monoclinic Y3LaS6 in P2_1/m, No. 11, (010)-oriented surface, 7.9 Å thick / HSE / surface formation energy 0.80 J/m^2
orthorhombic CdCaBaAs2 in Cmc2_1, No. 36, (100)-oriented surface, 4.4 Å thick / HISS (remark: doubtful: it includes the strain energy of another functional's geometry) / surface formation energy 0.73 J/m^2
monoclinic AlTi8Sb2 in C2/m, No. 12, (001)-oriented surface, 12.7 Å thick / HSE (remark: doubtful: it includes the strain energy of another functional's geometry) / surface formation energy 1.49 J/m^2
tetragonal Co2Fe3 in P4/mmm, No. 123, (101)-oriented surface, 11.0 Å thick / GAM (remark: doubtful: it includes the strain energy of another functional's geometry) / surface formation energy 2.85 J/m^2
tetragonal NbSr2O4 in I4/mmm, No. 139, (100)-oriented surface, 10.0 Å thick / HSE (remark: doubtful: it includes the strain energy of another functional's geometry) / surface formation energy 0.93 J/m^2
Zr3Co2Cu in P4/mmm, (110) surface, 6.7 Å film / GGA-PBEsol / surface formation energy 1.75 J/m^2
cubic RaTe in Fm-3m, No. 225, (001)-oriented surface, 10.7 Å thick / PET-MAD-S 1.6 (machine-learned potential) / surface formation energy 0.28 J/m^2
tetragonal AgNa2Cl3 in I4/mmm, No. 139, (110)-oriented surface, 11.1 Å thick / WC (remark: doubtful: it includes the strain energy of another functional's geometry) / surface formation energy 0.16 J/m^2
Fe2Ga3 in P-3m1, (0001) surface, 19.5 Å film / GGA-PBEsol / surface formation energy 1.85 J/m^2
orthorhombic AuSrP in Cmc2_1, No. 36, (010)-oriented surface, 11.5 Å thick / r²SCAN / surface formation energy 0.79 J/m^2
TiTa2W4 in C2/m, (001) surface, 14.2 Å film / GGA-PBEsol / surface formation energy 3.69 J/m^2
monoclinic Al3Ga2O8 in C2/m, No. 12, (100)-oriented surface, 13.5 Å thick / r²SCAN+D3(BJ) / surface formation energy 1.41 J/m^2
D4-ordered AgSbTe2, (110)-oriented surface, 6.0 Å thick / DFT-LDA (remark: doubtful: it includes the strain energy of another functional's geometry) / surface formation energy 0.36 J/m^2
RuB in Immm, (100) surface, 5.8 Å film / r²SCAN+SOC (remark: doubtful: it includes the strain energy of another functional's geometry) / surface formation energy 2.72 J/m^2
trigonal Ta2Na2SeS3 in P3m1, No. 156, (11-20)-oriented surface, 8.5 Å thick / HSE (remark: doubtful: it includes the strain energy of another functional's geometry) / surface formation energy 1.12 J/m^2
tetragonal MoHfSi4 in P4/mmm, No. 123, (110)-oriented surface, 4.5 Å thick / r²SCAN / surface formation energy 1.77 J/m^2
tetragonal GaPdRhBa2 in P4/nmm, No. 129, (101)-oriented surface, 8.5 Å thick / vdW-DF2 (remark: doubtful: it includes the strain energy of another functional's geometry) / surface formation energy 0.72 J/m^2
hexagonal RuMoNbC in P-6m2, No. 187, (11-20)-oriented surface, 7.5 Å thick / r²SCAN+D3(BJ)-ATM / surface formation energy 2.94 J/m^2
tetragonal CaRbCl3 in P4/mbm, No. 127, (100)-oriented surface, 3.7 Å thick / r²SCAN / surface formation energy 0.31 J/m^2
monoclinic Ga2AlLi3O6 in Cm, No. 8, (010)-oriented surface, 9.2 Å thick / HSE12 (remark: doubtful: it includes the strain energy of another functional's geometry) / surface formation energy 0.79 J/m^2
rhombohedral Ga2ZnPdSc4 in R-3m, No. 166, (11-20)-oriented surface, 7.0 Å thick / HSE (remark: doubtful: it includes the strain energy of another functional's geometry) / surface formation energy 1.36 J/m^2
antifluorite K2Po, (111)-oriented surface, 9.6 Å thick / PET-MAD-S 1.6 (machine-learned potential) / surface formation energy 0.18 J/m^2
Mg3Pd2In in P4/mmm, (110) surface, 4.4 Å film / GGA-PBEsol / surface formation energy 1.06 J/m^2
orthorhombic SnCa2Ba in Cmcm, No. 63, (001)-oriented surface, 13.5 Å thick / PET-OMAD-S (machine-learned potential) / surface formation energy 0.48 J/m^2
tetragonal Al4ScY5 in P4/mmm, No. 123, (110)-oriented surface, 10.1 Å thick / r²SCAN+SOC (remark: doubtful: it includes the strain energy of another functional's geometry) / surface formation energy 1.15 J/m^2
monoclinic Sn2Zn2Sr in P2_1/m, No. 11, (100)-oriented surface, 9.4 Å thick / rev-vdW-DF2 (remark: doubtful: it includes the strain energy of another functional's geometry) / surface formation energy 0.61 J/m^2
La4SnSe3 in I4/mmm, (100) surface, 12.3 Å film / PET-MAD-S 1.6 (machine-learned potential) / surface formation energy 0.53 J/m^2
orthorhombic GdLiO2 in Pnma, No. 62, (100)-oriented surface, 11.3 Å thick / rigid-ion Morse (force field) / surface formation energy 1.37 J/m^2
tetragonal Pt8Co in I4/mmm, No. 139, (100)-oriented surface, 4.1 Å thick / r²SCAN / surface formation energy 2.19 J/m^2
orthorhombic CuYS2 in P2_12_12_1, No. 19, (001)-oriented surface, 12.4 Å thick / PET-OMat-S (machine-learned potential) / surface formation energy 0.49 J/m^2
TiCrAlC in P-6m2, (11-20) surface, 5.8 Å film / HSE (remark: doubtful: it includes the strain energy of another functional's geometry) / surface formation energy 2.53 J/m^2
monoclinic Ge11C in C2, No. 5, (100)-oriented surface, 8.1 Å thick / PET-MAD-S 1.6 (machine-learned potential) / surface formation energy 0.76 J/m^2